First-principles data

* V₂HfC₃ (space group P3̄m1): SevenNet-l3i5 (machine-learned potential) isotropic shear modulus μ (Hill approximation) 159.6 GPa, Hill Young's modulus E_H 404.3 GPa, elastic tensor component C11 508.4 GPa, elastic tensor component C12 193.2 GPa, elastic tensor component C13 191.5 GPa, elastic tensor component C33 436.3 GPa
* LaK₂RbI₆ (space group R3): MACE-MPA-0 (machine-learned potential) isotropic shear modulus μ (Hill approximation) 2.48 GPa, Hill Young's modulus E_H 6.81 GPa, elastic tensor component C11 13.52 GPa, elastic tensor component C12 9.94 GPa, elastic tensor component C13 6.90 GPa, elastic tensor component C33 9.63 GPa
* Ba2SrCa (space group P4mm): PET-MAD-S 1.6 (machine-learned potential) isotropic shear modulus μ (Hill approximation) 4.46 GPa, Hill Young's modulus E_H 11.77 GPa, elastic tensor component C11 11.56 GPa, elastic tensor component C12 10.99 GPa, elastic tensor component C13 9.32 GPa, elastic tensor component C33 15.26 GPa
* AlPt₃Zr₂ (space group R3̄m): MACE-MPA-0 (machine-learned potential) isotropic shear modulus μ (Hill approximation) 79.24 GPa, Hill Young's modulus E_H 207.1 GPa, elastic tensor component C11 331.0 GPa, elastic tensor component C12 114.2 GPa, elastic tensor component C13 112.9 GPa, elastic tensor component C33 272.4 GPa